Computed values

Task: estimate the v2-sregTM result for LiSmS<sub>2</sub> (#166).
Answer: DOS within ~0.4 eV of E<sub>F</sub> 0.821 states/eV per atom, electron spin polarization in an energy window around E<sub>F</sub> 99.36 % and maximum local spin moment 5.008 μB

Task: estimate the rVV10 result for C<sub>4</sub>H<sub>12</sub>F<sub>4</sub>O<sub>2</sub>Se<sub>2</sub>Sn<sub>2</sub> (#2).
Answer: calculated smallest direct gap 3.692 eV

Q: What does LDA give for Al<sub>3</sub>Ga (#221)?
A: The average Fermi velocity is 12.92 10⁵ m/s.

Task: estimate the r²SCAN result for Mn<sub>3</sub>Cu (#59) (-2.25% [001] uniaxial strain) (remark: doubtful).
Answer: magnetic moment per atom 0.76 μB per atom

Q: What does LDA give for In<sub>2</sub>STe<sub>2</sub> (#10)?
A: The DOS within ~0.2 eV of E<sub>F</sub> is 0.273 states/eV per atom.

Task: estimate the TM result for NbMo<sub>2</sub>Se<sub>4</sub>Te<sub>2</sub> (#187) (+0.8% [11-20] uniaxial strain).
Answer: DOS within ~0.2 eV of E<sub>F</sub> 0.396 states/eV per atom, electron spin polarization in an energy window around E<sub>F</sub> -1.95 % and maximum local spin moment 0.270 μB

Task: estimate the HSEsol result for Hf<sub>3</sub>Ru<sub>2</sub>Ni (#139) (ordered, space group I4/mmm, 67% unlike pairs).
Answer: calculated band gap 0.00 eV

Task: estimate the HSE06 result for ZnO (#156) (+2.4% [11-20] uniaxial strain, lateral dimensions fixed).
Answer: calculated smallest direct gap 2.345 eV and median optical transition energy 9.845 eV
In the lab, unstrained ZnO (P63mc) shows a band gap of 3.25 eV (direct).

Q: What does LDA give for CO<sub>2</sub> (#60) (-0.75% (100) biaxial strain)?
A: The calculated smallest direct gap is 6.323 eV.

Task: estimate the LDA result for Sn4PbZnSe6 (C2/m) (remark: doubtful: the gap is so narrow that the bands may be crossed or inverted).
Answer: calculated band gap 0.09 eV

Task: estimate the PBEsol result for MgNi2Al (Fm-3m).
Answer: DOS within ~0.2 eV of E<sub>F</sub> 0.560 states/eV per atom, average Fermi velocity 5.814 10⁵ m/s, Hill-averaged shear modulus G<sub>H</sub> 56.71 GPa, polycrystalline Young's modulus (Hill) 149.2 GPa, total energy with respect to the P4/mmm structure 23.17 meV atom⁻¹ and Poisson's ratio (Hill) 0.315

Task: estimate the HSE06 result for Cu<sub>5</sub>PdNi<sub>2</sub> (#139).
Answer: bulk modulus K 153 GPa

Task: estimate the PBEsol result for ScPtAlGe (#63).
Answer: crystal density 8.330 g/cm^3, average distance from each atom to its closest neighbor 2.584 Å, cell parameter a 3.297 Å, lattice parameter b 18.87 Å, cell parameter along the c axis 4.353 Å and mean distance between the scandium site and the 14 closest atoms 3.046 Å

Q: What does PBEsol give for Sc<sub>9</sub>Al<sub>3</sub>N<sub>2</sub> (#164) (+3% (0001) biaxial strain)?
A: The DOS within ~0.4 eV of E<sub>F</sub> is 0.792 states/eV per atom, the strain energy is 20.54 meV atom⁻¹ and the mean in-plane stress (negative in compression) is 5.803 GPa.

Q: What does r²SCAN give for Fe<sub>3</sub>Si<sub>4</sub> (#12) (magnetic ordering: ferromagnetic)?
A: The ΔH<sub>f</sub> is -0.07 eV/atom.

Q: What does PBEsol give for MgGa2GeN4 (Pmm2) (remark: doubtful)?
A: The harmonic mean of the directional hole effective masses is 1.228 m₀.

Q: What does MS-PBEl give for La3Zn2N3P2 (I4/mmm)?
A: The DOS within ~0.2 eV of E<sub>F</sub> is 0.384 states/eV per atom.

Task: estimate the MACE-MPA-0 (machine-learned potential) result for U<sub>2</sub>Pt<sub>2</sub>In (#127) (remark: not the ground state).
Answer: ΔH<sub>f</sub> -0.54 eV/atom

Task: estimate the PBEsol result for HfZr<sub>2</sub>CoNi<sub>2</sub>Al<sub>3</sub> (#38) (+2% (001) biaxial strain).
Answer: V/N 15.7 Å3/atom

Task: estimate the TM result for Mn2Au3 (I4/mmm) (+2% biaxial strain in the (001) plane).
Answer: magnetic moment per atom 1.64 μB per atom

Q: What does PBEsol give for AgCu7 (P-6m2)?
A: The ΔH<sub>f</sub> is 0.30 eV/atom.

Q: What does r²SCAN give for tetragonal AlLiSe2 (I-42d)?
A: The ΔH<sub>f</sub> is -1.28 eV/atom.

Q: What does PBEsol give for ZrCoAs (#129) (remark: without LO-TO splitting)?
A: The highest phonon wavenumber at q = 0 (without LO–TO splitting) is 267 cm^-1.

Q: What does HSE06 give for NbTiMoO<sub>6</sub> (#156) (remark: doubtful: it includes the strain energy of another functional's geometry)?
A: The ΔH<sub>f</sub> is -2.17 eV/atom.

Q: What does PET-OMat-S (machine-learned potential) give for Co<sub>4</sub>Pd<sub>3</sub>Fe<sub>2</sub> (#12)?
A: The bulk modulus K is 147 GPa.

Q: What does LDA give for MgCd<sub>3</sub>Se<sub>2</sub>Te<sub>2</sub> (#35)?
A: The harmonic mean of the directional hole effective masses is 0.200 m₀.

Q: What does SevenNet-0 (machine-learned potential) give for LaLi<sub>5</sub> (#216)?
A: The ΔH<sub>f</sub> is 0.08 eV/atom.

Task: estimate the CHGNet 0.3.0 (machine-learned potential) result for chalcopyrite CuGaS<sub>2</sub> (-2% [110] uniaxial strain).
Answer: strain energy 0.813 meV atom⁻¹ and uniaxial tensile stress (negative in compression) -0.570 GPa

Q: What does PBEsol+DMFT give for VWZn (#156) (-2% (11-20) biaxial strain)?
A: The calculated band gap is 0.00 eV.

Task: estimate the PBEsol result for K<sub>2</sub>LiAg<sub>3</sub>V<sub>2</sub>O<sub>8</sub> (#81) (+1% (001) biaxial strain).
Answer: effective mass of electrons 0.91 m₀

Q: What does PBEsol+D3(BJ) give for COSe (#160)?
A: The calculated smallest direct gap is 4.440 eV.

Q: What does HSE06+BSE give for LaFBr<sub>2</sub> (#160) (cell parameters taken from LaFI<sub>2</sub>) (remark: doubtful)?
A: The E<sub>b</sub> (lowest direct exciton) is 1.476 eV, the spectral position of the lowest-energy bright exciton is 3.996 eV and the real part of the complex refractive index at 589 nm with excitonic effects is 1.911.